First-principles data

We ran PBEsol on a (010)-oriented film of tungsten molybdenum silicide WMoSi<sub>4</sub> (~8 Å slab cut parallel to the {001} planes of the tetragonal parent structure) (remark: doubtful) and found that its electronic density of states near the Fermi level (within about 0.2 eV) is 0.496 states/eV per atom.
When BiAs (C2/m) is calculated with PBEsol (remark: doubtful), the electronic density of states near the Fermi level (within about 0.2 eV) is 0.096 states/eV per atom.
We ran PBE on a (010) slab of B27 titanium monosilicide (9.1 Å thick) and found that its electronic density of states near the Fermi level (within about 0.2 eV) is 0.600 states/eV per atom.
We ran PBE on the (010) surface of MgLa6In (Cm) (7.5 Å film) and found that its electronic density of states near the Fermi level (within about 0.2 eV) is 1.577 states/eV per atom.
When a 2D sheet of niobium molybdenum selenide NbMoSe<sub>4</sub> (Cm, monoclinic) (2-layer stack) is calculated with r2SCAN+rVV10, the electronic density of states near the Fermi level (within about 0.2 eV) is 0.551 states/eV per atom.
When a (010) slab of iron nickel boride FeNiB<sub>2</sub> (Amm2, orthorhombic) (7.0 Å thick) is calculated with BLYP, the electronic density of states near the Fermi level (within about 0.2 eV) is 0.604 states/eV per atom, the spin polarisation in the vicinity of the Fermi level is -19.90 % and the maximum site-projected spin moment is 1.801 μ_B.
When SrCuO2 (Cmcm) is calculated with PBE, the electronic density of states near the Fermi level (within about 0.2 eV) is 0.179 states/eV per atom.
When the (110) surface of TiCrH (Amm2) (5.0 Å film) is calculated with PBEsol (remark: doubtful), the electronic density of states near the Fermi level (within about 0.2 eV) is 0.891 states/eV per atom.